First-principles data

compound	symmetry	case	method	remark	result	experiment
4Hb-Se2Ta	-	In_Ta (site 1 of 2), 1 of 16 replaced	HSE06+D3(BJ)	doubtful: the cells may differ in a second way, such as a distortion that only some of them made, so their differences needn't come from the stated change	density of states within about 0.4 eV of the Fermi level 0.361 states/eV per atom	-
blue gold (AuIn2)	-	(311) slab, slab thickness = 5.9 Å	HSE06	-	computed band gap 0.00 eV	bulk AuIn2 (Fm-3m): band gap 0 eV (a metal, no gap)
trigonal CoPd	No. 156	Zn_Co (site 1 of 6), x_Zn = 16.7%	LDA (VWN)	-	density of states within about 0.4 eV of the Fermi level 1.120 states/eV per atom; spin polarisation near the Fermi level -44.82 %; net spin moment of the cell 9.943 μB; largest spin moment on one atom 1.853 μB	-
monoclinic Sc2Y3(001)	No. 15	slab thickness = 4.1 Å	r2SCAN	-	surface energy 1.24 J/m²	-
PtSnSe	Pca21	(100) surface, 6.3 Å film	HSEsol+SOC	doubtful: it includes the strain energy of another functional's geometry	surface energy 0.95 J/m²	-
ZrTeS4	-	sheet	LDA	-	ionization potential 6.33 eV	-
La2AgSi3	Fmmm	-	WC	-	density of states within about 0.4 eV of the Fermi level 0.427 states/eV per atom	-
Y3ZrRh4	P4/mmm	Sr substituting for Y (14-fold site), 1 in 12	PBEsol	-	density of states within about 0.4 eV of the Fermi level 0.565 states/eV per atom	-
monoclinic Hf2S3Se	No. 6	two-dimensional (2D) nanosheet, 1-layer slab	GLLB-SC	-	hole mass (harmonic mean over directions) 0.265 m_e	-
monoclinic MgP2Zn2	No. 12	-	PBEsol	-	hole mass (harmonic mean over directions) 0.282 m_e	-
trigonal CdI2	No. 164	Te_I (site 2 of 5), 1 of 30 replaced	rVV10	-	net spin moment of the cell 1 μB; largest spin moment on one atom 0.387 μB	-
trigonal F2O6P2Ti	No. 147	-	HSE06+D3	-	computed smallest direct gap 4.617 eV	-
cubic AuCu4Zr	No. 216	-	SevenNet-0 (machine-learned potential)	-	formation energy -0.26 eV per atom	-
hexagonal Hf4InN3	No. 194	P_N (site 2 of 2), 1 of 18 replaced	LDA	doubtful: it includes the strain energy of another functional's geometry	substitution energy 3.42 eV	-
tetragonal CoNbSi	No. 129	-	TM	-	formation energy -0.80 eV per atom	-
orthorhombic AlCu3Ti2(010)	No. 65	slab thickness = 6.3 Å	r2SCAN	-	surface energy 2.03 J/m²	-
monoclinic BrClTh	No. 11	Se_Br, 1 of 8 replaced	HSE06+D3(BJ)	-	density of states within about 0.4 eV of the Fermi level 0.328 states/eV per atom	-
monoclinic C2FeY2	No. 12	-	PBEsol	-	longitudinal speed of sound in a polycrystal 5.833 km/s; transverse speed of sound in a polycrystal 3.183 km/s; elastic Debye temperature 427.9 K	-
tetragonal NiSc3Zn2	No. 123	-	SG4	-	density of states within about 0.2 eV of the Fermi level 0.779 states/eV per atom	-
cubic AlO4V	No. 216	Ge_Al, x_Ge = 25%	PBEsol+U	-	net spin moment of the cell 1 μB; largest spin moment on one atom 0.220 μB	-
tetragonal Cs4O4Rh(100)	No. 87	slab thickness = 12.9 Å	HSE06	not the ground state	mean distance to the nearest neighbour 2.309 Å; distance between the film's outermost nuclei 12.49 Å; shortest distance between two atoms 1.876 Å	-
trigonal BaCaLi2P2(11-20)	No. 164	slab thickness = 4.4 Å	r²SCAN+SOC	-	ionization potential 3.10 eV	-
hexagonal HfNi6Si6(10-11)	No. 191	slab thickness = 7.4 Å	r2SCAN	-	density of states within about 0.2 eV of the Fermi level 0.617 states/eV per atom	-
O3Y2	-	thin film exposing the (001) face, approximately 13 Å thick, with Gd on the outermost Y sites	PBEsol+SOC	-	largest spin moment on one atom 6.714 μB; largest orbital moment on one atom, in size 0.026 μB	-
rhombohedral MnSe	No. 166	Se_Mn⁰ (7-fold site), 24-atom simulation cell, Se-rich chemical potentials	PBEsol	not the ground state	formation energy 0.75 eV	-
orthorhombic CuLaO3	No. 40	Ca_La, 1 of 8 replaced	WC	doubtful: it includes the strain energy of another functional's geometry	substitution energy 3.61 eV	-
ZrIrAs	P31m	neutral As-on-Ir antisite, 27-atom cell	r²SCAN+rVV10	-	density of states within about 0.4 eV of the Fermi level 0.442 states/eV per atom	-
CaF2	Fm-3m	Cu substituting for Ca, 1 in 8	r2SCAN	-	net spin moment of the cell 1 μB; largest spin moment on one atom 0.796 μB	-
tetragonal Ge2Mn2Zr	No. 139	-	PBEsol	-	formation energy -0.44 eV per atom	-
trigonal Mo3S3Se2Te	No. 156	V_S⁰ (site 2 of 3), periodic cell with 36 atoms	r²SCAN+D3(BJ)	-	mean outward shift of the defect site's first shell of neighbours -0.005 Å; largest shift of a host atom 0.077 Å	-
Au4InSn2	Pbam	(010) surface, 15.6 Å film	MS-PBEl	-	work function 4.31 eV	-
tetragonal CaIrRhSn2	No. 129	In_Sn (5-fold site), x_In = 12.5%	HLE17	-	density of states within about 0.4 eV of the Fermi level 0.486 states/eV per atom	-